DFT results

DFT-HSE06 predicts that H_i at the NiSi0.5Ge0.5(10-1)/Si0.5Ge0.5(111) interface (impurity sheet density 1.88×10¹⁴ cm⁻²) (remark: an idealized interface; the same calculation in r2SCAN failed its lab check) has a segregation energy (from the interior of Si0.5Ge0.5) of -1.63 eV, a segregation energy (from the interior of NiSi0.5Ge0.5) of -0.63 eV, a partition energy (inside NiSi0.5Ge0.5 less inside Si0.5Ge0.5) of -1.00 eV and a shift of the electron barrier (doped less clean) of 0.24 eV.
DFT-HSE06 gives oxygen at an interfacial interstitial position in the NiSi2(001)/Si(001) contact (impurity sheet density 1.69×10¹⁴ cm⁻²) (remark: a lone dopant may differ; an idealized interface; the same calculation in r2SCAN failed its lab check) a segregation energy (from the interior of Si) of -0.15 eV, a segregation energy (from the interior of NiSi2) of -1.58 eV, a partition energy (inside NiSi2 less inside Si) of 1.43 eV and a shift of the electron barrier (doped less clean) of 0.04 eV.
DFT-r2SCAN predicts that platinum contact on GaAs, Pt(001)/GaAs(001), with tin on the gallium site at the interface (impurity sheet density 1.56×10¹⁴ cm⁻²) (remark: the reference site may not be converged; a lone dopant may differ; an idealized interface; this method failed its lab check on Si and Ge) has a segregation energy (from the interior of GaAs) of -1.42 eV.
DFT-r2SCAN predicts that tungsten substitution for titanium at the TiSi(101)/Si(001) interface (impurity sheet density 1.69×10¹⁴ cm⁻²) (remark: an idealized interface; this method failed its lab check) has a segregation energy (from the interior of TiSi) of -0.08 eV and a shift of the electron barrier (doped less clean) of -0.08 eV.
DFT-HSE06 predicts that Cl on an interstitial site at the C54-TiSi2(111)/Si(001) interface (impurity sheet density 1.12×10¹⁴ cm⁻²) (remark: another sort of site lies lower; a lone dopant may differ; an idealized interface; the same calculation in r2SCAN failed its lab check) has a segregation energy (from the interior of Si) of -2.84 eV, a segregation energy (from the interior of C54-TiSi2) of -5.17 eV, a partition energy (inside C54-TiSi2 less inside Si) of 2.33 eV and a shift of the electron barrier (doped less clean) of 0.06 eV.
DFT-r2SCAN gives interfacial Be occupying Al or In lattice sites in the In0.5Al0.5As/InP(001) heterostructure (impurity sheet density 1.43×10¹⁴ cm⁻²) a segregation energy (from the interior of InP) of -0.12 eV, a segregation energy (from the interior of In0.5Al0.5As) of -0.03 eV and a partition energy (inside In0.5Al0.5As less inside InP) of -0.09 eV.
DFT-r2SCAN gives interfacial Be occupying Al or Ga lattice sites in the Al0.5Ga0.5As/GaAs(001) heterostructure (impurity sheet density 1.56×10¹⁴ cm⁻²) a segregation energy (from the interior of GaAs) of 0.03 eV, a segregation energy (from the interior of Al0.5Ga0.5As) of -0.16 eV and a partition energy (inside Al0.5Ga0.5As less inside GaAs) of 0.19 eV.
DFT-HSE06 predicts that SiO2/Si(111):N_Si, interface site, abrupt model (impurity sheet density 1.95×10¹⁴ cm⁻²) (remark: another sort of site lies lower; an idealized interface; this method failed its lab check) has a segregation energy (from the interior of Si) of -1.02 eV.